DFT results

formula & symmetry & theory & bulk modulus [GPa] & lab value \\
\hline
calcium titanium oxide (Ca₃TiO₅) & P4/mmm, #123 & DFT (r2SCAN) & 142 & - \\
Sn₃Mg₂Se₆S₂ & P2₁3, #198 & r2SCAN+rVV10 & 48 & - \\
Cu₅CdSi₈O₂₄H₄ & P1, #1 & r2SCAN+U+rVV10 & 69 & - \\
IrRu₂Pt₂CuO₁₂ & Cmmm, #65 & DFT (r2SCAN) & 247 & - \\
cesium iridium boride (CsIr₂B₂) & I4/mmm, #139 & DFT (r2SCAN) & 73 & - \\
zinc selenide (ZnSe) & Pbam, #55 & r2SCAN+rVV10 & 64 & ZnSe (zincblende, F-43m): bulk modulus 62.4 GPa \\
Li2LuSiN3 & C2/m & DFT (r2SCAN) & 91 & - \\
copper hafnium fluoride (CuHfF₇) & P2₁, #4 & r2SCAN+rVV10 & 78 & - \\
MnPd15Se31I & P1 & r2SCAN+rVV10 & 39 & - \\
Si₃O₃N₂ & Cmc2₁, #36 & DFT (r2SCAN) & 147 & - \\
YHf2N3 & P-3m1 & DFT (r2SCAN) & 240 & - \\
Y2ThNi2 & C2/m & DFT (r2SCAN) & 65 & - \\
Nb₂Cu₂TlRb₃O₂Te₆ & P2₁, #4 & DFT (r2SCAN) & 16 & - \\
MgBi₂Ca₄Sr₂SiO₆ & Cmcm, #63 & DFT (r2SCAN) & 57 & - \\
nickel manganese titanium oxide (NiMn₂TiO₆) & R3, #146 & r2SCAN+U & 199 & - \\
cesium zirconium selenide (CsZr₃Se₆) & P-31m, #162 & DFT (r2SCAN) & 24 & - \\
CaPd₂Sn intermetallic & Fm-3m, #225 & DFT (r2SCAN) & 97 & - \\
hafnium aluminum silicide (HfAl₂Si) & I4/mmm, #139 & DFT (r2SCAN) & 123 & - \\
Mg₁₇Sb₄Te₁₁ & Imm2, #44 & r2SCAN+rVV10 & 38 & - \\
zinc beryllium oxide (Zn₃Be₄O₇) & P6₃, #173 & DFT (r2SCAN) & 184 & - \\
cobalt germanide (Co₉Ge) & Cmmm, #65 & DFT (r2SCAN) & 190 & - \\
Al₅BeMg₉Cu₅Te₂₀ & I-4, #82 & r2SCAN+rVV10 & 48 & - \\
AlGaAgKO₄ & Pc, #7 & DFT (r2SCAN) & 91 & - \\
lithium aluminum nitride (Li₃AlN₂) & Ia-3, #206 & r2SCAN+rVV10 & 114 & - \\